Calculated properties

| Compound | Symmetry | System | Theory | Remark | Result |
|---|---|---|---|---|---|
| quartz (SiO2) | P3_221, #154 | (S_O + Ge_Si) complex, charge 0 | r²SCAN | such values missed their lab check | initial-state O 1s binding-energy shift from the perfect crystal (one atom 3.2 Å from the defect's centre) 0.15 eV; initial-state Si 2p binding-energy shift from the perfect crystal (one atom 3.4 Å from the defect's centre) -0.08 eV; initial-state O 1s binding-energy shift from the perfect crystal (mean over 2 atoms 3.5 Å from the defect's centre) 0.12 eV; initial-state O 1s binding-energy shift from the perfect crystal (one atom 3.6 Å from the defect's centre) -0.03 eV; initial-state O 1s binding-energy shift from the perfect crystal (one atom 3.7 Å from the defect's centre) 0.04 eV; initial-state Si 2p binding-energy shift from the perfect crystal (one atom 3.7 Å from the defect's centre) -0.02 eV |
| monoclinic HfO2 | - | (O_i + Ti_Hf) complex, charge +2 | r²SCAN | such values missed their lab check | initial-state O 1s binding-energy shift from the perfect crystal (one atom 2.9 Å from the defect's centre) 0.85 eV; initial-state O 1s binding-energy shift from the perfect crystal (mean over 2 atoms 3.1 Å from the defect's centre) 0.40 eV; initial-state O 1s binding-energy shift from the perfect crystal (one atom 3.4 Å from the defect's centre) 0.50 eV; initial-state O 1s binding-energy shift from the perfect crystal (one atom 3.7 Å from the defect's centre) 0.34 eV |
| InGaZnO4 (indium gallium zinc oxide) | P2/m, #10 | (V_O + V_Ga) complex, Ga and Zn ordered in rows, charge -1, on the O site with 2 Ga at 1.88 to 2.15 Å and 2 Zn at 1.97 Å | r²SCAN | such values missed their lab check | initial-state O 1s binding-energy shift from the perfect crystal (one atom 2.4 Å from the defect's centre, the lower in value of 2 sorts there) -1.33 eV; initial-state O 1s binding-energy shift from the perfect crystal (one atom 2.4 Å from the defect's centre, the higher in value of 2 sorts there) -1.01 eV; initial-state O 1s binding-energy shift from the perfect crystal (one atom 2.7 Å from the defect's centre) -1.66 eV; initial-state O 1s binding-energy shift from the perfect crystal (one atom 2.8 Å from the defect's centre) -1.64 eV; initial-state O 1s binding-energy shift from the perfect crystal (mean over 2 atoms 3.0 Å from the defect's centre) 0.55 eV; initial-state O 1s binding-energy shift from the perfect crystal (mean over 2 atoms 3.3 Å from the defect's centre) 0.05 eV |
| HfZrO4 (hafnium zirconium oxide) | Pc, #7 | Al_Zr center, polar orthorhombic phase, Hf and Zr in alternate (001) planes, charge -1 | r²SCAN | such values missed their lab check | initial-state O 1s binding-energy shift from the perfect crystal (one atom 2.8 Å from the defect's centre) -0.74 eV; initial-state O 1s binding-energy shift from the perfect crystal (one atom 3.2 Å from the defect's centre) -0.10 eV; initial-state O 1s binding-energy shift from the perfect crystal (one atom 3.6 Å from the defect's centre) -0.10 eV |
| bixbyite In2O3 | Ia-3, #206 | Cl_O center, charge +1 | r²SCAN | such values missed their lab check | initial-state O 1s binding-energy shift from the perfect crystal (one atom 3.3 Å from the defect's centre) 0.46 eV; initial-state O 1s binding-energy shift from the perfect crystal (one atom 3.4 Å from the defect's centre) 0.34 eV; initial-state O 1s binding-energy shift from the perfect crystal (mean over 2 atoms 3.6 Å from the defect's centre) 0.41 eV; initial-state O 1s binding-energy shift from the perfect crystal (one atom 4.3 Å from the defect's centre) 0.57 eV; initial-state O 1s binding-energy shift from the perfect crystal (one atom 4.5 Å from the defect's centre) 0.52 eV |
| ZnO (zinc oxide) | - | (Sn_Zn + Si_Zn) complex, charge +2 | r²SCAN | such values missed their lab check | initial-state O 1s binding-energy shift from the perfect crystal (one atom 1.3 Å from the defect's centre) 0.95 eV; initial-state O 1s binding-energy shift from the perfect crystal (one atom 1.9 Å from the defect's centre) 1.78 eV; initial-state O 1s binding-energy shift from the perfect crystal (mean over 2 atoms 2.7 Å from the defect's centre) 1.22 eV; initial-state O 1s binding-energy shift from the perfect crystal (mean over 2 atoms 2.9 Å from the defect's centre) 1.62 eV; initial-state O 1s binding-energy shift from the perfect crystal (one atom 3.7 Å from the defect's centre) 0.84 eV; initial-state O 1s binding-energy shift from the perfect crystal (one atom 4.7 Å from the defect's centre) 0.76 eV |
| corundum (Al2O3) | - | (O_i + C_Al) complex, charge -1 | r²SCAN | such values missed their lab check | initial-state O 1s binding-energy shift from the perfect crystal (one atom 0.6 Å from the defect's centre) -0.24 eV; initial-state O 1s binding-energy shift from the perfect crystal (one atom 1.7 Å from the defect's centre) 1.46 eV; initial-state O 1s binding-energy shift from the perfect crystal (one atom 1.8 Å from the defect's centre) 1.86 eV; initial-state O 1s binding-energy shift from the perfect crystal (one atom 2.3 Å from the defect's centre) -2.27 eV; initial-state O 1s binding-energy shift from the perfect crystal (one atom 2.5 Å from the defect's centre, the lower in value of 2 sorts there) -2.30 eV; initial-state O 1s binding-energy shift from the perfect crystal (one atom 2.5 Å from the defect's centre, the higher in value of 2 sorts there) -1.12 eV |
| β-Ga2O3 | - | Se_O center, charge 0, on the O site with 3 Ga at 1.84 to 1.94 Å | r²SCAN | such values missed their lab check | initial-state O 1s binding-energy shift from the perfect crystal (mean over 2 atoms 2.8 Å from the defect's centre) -0.17 eV; initial-state O 1s binding-energy shift from the perfect crystal (mean over 2 atoms 2.9 Å from the defect's centre, the lower in value of 2 sorts there) -0.19 eV; initial-state O 1s binding-energy shift from the perfect crystal (one atom 2.9 Å from the defect's centre, the higher in value of 2 sorts there) -0.02 eV; initial-state O 1s binding-energy shift from the perfect crystal (one atom 3.1 Å from the defect's centre) 0.06 eV; initial-state O 1s binding-energy shift from the perfect crystal (mean over 2 atoms 3.2 Å from the defect's centre, the lower in value of 2 sorts there) -0.04 eV; initial-state O 1s binding-energy shift from the perfect crystal (mean over 2 atoms 3.2 Å from the defect's centre, the higher in value of 2 sorts there) 0.15 eV |
| cubic Y2O3 | Ia-3 | Ge on Y's site, charge -1, on the Y site with 6 O at 2.28 Å | r²SCAN | such values missed their lab check | initial-state O 1s binding-energy shift from the perfect crystal (one atom 2.0 Å from the defect's centre) 0.24 eV; initial-state O 1s binding-energy shift from the perfect crystal (mean over 2 atoms 2.1 Å from the defect's centre) 0.16 eV; initial-state O 1s binding-energy shift from the perfect crystal (mean over 2 atoms 2.8 Å from the defect's centre) -0.83 eV; initial-state O 1s binding-energy shift from the perfect crystal (one atom 2.9 Å from the defect's centre) -0.89 eV |
| anatase TiO2 | I4_1/amd, #141 | Sc_Ti center, charge -1 | r²SCAN | such values missed their lab check | initial-state O 1s binding-energy shift from the perfect crystal (mean over 4 atoms 2.0 Å from the defect's centre) -0.28 eV; initial-state O 1s binding-energy shift from the perfect crystal (mean over 2 atoms 2.1 Å from the defect's centre) -0.31 eV; initial-state O 1s binding-energy shift from the perfect crystal (one atom 3.9 Å from the defect's centre) -0.07 eV |
| cassiterite (SnO2) | - | Zr_Sn center, charge 0 | r²SCAN | such values missed their lab check | initial-state O 1s binding-energy shift from the perfect crystal (mean over 6 atoms 2.1 Å from the defect's centre) -0.18 eV; initial-state O 1s binding-energy shift from the perfect crystal (mean over 4 atoms 3.6 Å from the defect's centre) 0.01 eV; initial-state O 1s binding-energy shift from the perfect crystal (mean over 2 atoms 4.7 Å from the defect's centre) -0.03 eV |
| A-La2O3 | - | V_O center, charge +2, on the O site with 4 La at 2.37 to 2.45 Å | r²SCAN | such values missed their lab check | initial-state O 1s binding-energy shift from the perfect crystal (mean over 2 atoms 2.6 Å from the defect's centre) 0.27 eV; initial-state O 1s binding-energy shift from the perfect crystal (one atom 2.7 Å from the defect's centre) 0.28 eV; initial-state O 1s binding-energy shift from the perfect crystal (mean over 3 atoms 2.8 Å from the defect's centre) 0.33 eV; initial-state O 1s binding-energy shift from the perfect crystal (mean over 5 atoms 4.0 Å from the defect's centre) 0.18 eV; initial-state O 1s binding-energy shift from the perfect crystal (mean over 3 atoms 5.0 Å from the defect's centre) 0.32 eV |
| monoclinic ZrO2 | - | Ge_Zr center, charge 0 | r²SCAN | such values missed their lab check | initial-state O 1s binding-energy shift from the perfect crystal (mean over 4 atoms 1.9 Å from the defect's centre) 0.20 eV; initial-state O 1s binding-energy shift from the perfect crystal (one atom 2.0 Å from the defect's centre) 0.12 eV; initial-state O 1s binding-energy shift from the perfect crystal (one atom 2.2 Å from the defect's centre) -0.02 eV; initial-state O 1s binding-energy shift from the perfect crystal (one atom 2.9 Å from the defect's centre) -0.66 eV; initial-state O 1s binding-energy shift from the perfect crystal (one atom 3.6 Å from the defect's centre) -0.04 eV; initial-state O 1s binding-energy shift from the perfect crystal (one atom 3.7 Å from the defect's centre) 0.03 eV |
| hexagonal GeO2 | - | B_Ge center, charge -1 | r²SCAN | such values missed their lab check | initial-state O 1s binding-energy shift from the perfect crystal (mean over 2 atoms 1.5 Å from the defect's centre, the lower in value of 2 sorts there) -1.65 eV; initial-state O 1s binding-energy shift from the perfect crystal (mean over 2 atoms 1.5 Å from the defect's centre, the higher in value of 2 sorts there) -1.59 eV; initial-state Ge 2p binding-energy shift from the perfect crystal (mean over 4 atoms 2.9 Å from the defect's centre) -0.83 eV; initial-state O 1s binding-energy shift from the perfect crystal (mean over 2 atoms 3.3 Å from the defect's centre) -0.73 eV; initial-state O 1s binding-energy shift from the perfect crystal (one atom 3.4 Å from the defect's centre) -0.64 eV; initial-state O 1s binding-energy shift from the perfect crystal (one atom 3.5 Å from the defect's centre) -0.63 eV |
| hafnon (HfSiO4) | - | (H_i + H_i) complex, charge 0 | r²SCAN | such values missed their lab check | initial-state O 1s binding-energy shift from the perfect crystal (one atom 3.1 Å from the defect's centre) 0.01 eV |